Computed values

## monoclinic Ge1 O8 Ti3 (201) (space group P2/m)
r²SCAN results
ionization energy: 7.82 eV

## NaCl-type barium telluride (100)
r²SCAN results
ionization energy: 4.51 eV
expt.: BaTe (cubic, Fm-3m): ionisation energy 4.8 eV (298 K, photoelectric threshold)

## orthorhombic B1 Cs1 S2 (110) (space group Immm)
r²SCAN results
ionization energy: 5.06 eV

## rhombohedral manganese orthotellurate (21-31) (space group R-3)
r²SCAN results
ionization energy: 4.78 eV

## SbB3O6 (space group C2), (20-1) surface
r²SCAN+rVV10 results
ionization energy: 7.82 eV

## K2BeSnTe4 (space group I-42m), (110) surface
r²SCAN+rVV10 results
ionization energy: 3.24 eV

## N2S3O5 (space group P21/c), (11-1) surface
r²SCAN+rVV10 results
ionization energy: 8.55 eV

## K2B4O5(OH)4·H2O (space group P-1), (011) surface
r²SCAN results
ionization energy: 6.00 eV

## tetragonal Cu2CdSnTe4 (copper cadmium tin telluride) (space group I-42m), (001) face
r²SCAN results
ionization energy: 4.84 eV

## monoclinic Nd2HgO4 (neodymium mercury oxide) (space group C2/m), (001) face
r²SCAN results
remark: 4f levels left out
ionization energy: 6.14 eV

## tetragonal Cu2HgSnTe4 (copper mercury tin telluride) (space group I-42m), (001) face
r²SCAN results
ionization energy: 4.80 eV

## Aurivillius-phase strontium bismuth niobate (110) (space group Cmc2_1)
r²SCAN results
ionization energy: 6.24 eV

## CaYAlO4 (space group Cmcm), (010) surface
r²SCAN results
ionization energy: 5.04 eV

## Gd2CF2 (space group P-3m1), (0001) surface
r²SCAN results
ionization energy: 4.11 eV

## 2H delafossite silver indium oxide (10-10)
r²SCAN results
ionization energy: 5.66 eV

## monoclinic I4 Nb1 O1 Rb1 (100) (space group C2)
r²SCAN results
ionization energy: 6.39 eV

## tetragonal Ga2MoO6 (gallium molybdenum oxide) (space group P4_2/mnm), (110) face
r²SCAN+rVV10 results
ionization energy: 7.67 eV

## α-molybdenum ditelluride (0001)
r²SCAN results
ionization energy: 5.03 eV
expt.: ionisation energy 4.9 eV ((0001) face, photoemission)

## keatite (silica) (space group P4_32_12), (101) face
r²SCAN results
ionization energy: 6.96 eV
expt.: SiO2 (amorphous): ionisation energy 9.4 eV

## orthorhombic silver sulfide (010) (space group Cmcm)
r²SCAN results
ionization energy: 6.15 eV

## monoclinic Ga4Al2O9 (gallium aluminum oxide) (space group C2/m), (100) face
r²SCAN results
ionization energy: 7.16 eV

## pyrochlore cadmium pyroantimonate (110)
r²SCAN results
ionization energy: 6.15 eV

## tetragonal Ag1 Ba1 F1 Se1 (102) (space group P4/nmm)
r²SCAN results
ionization energy: 3.92 eV

## tetragonal bismuth oxide (101) (space group P-42_1c)
r²SCAN results
ionization energy: 5.00 eV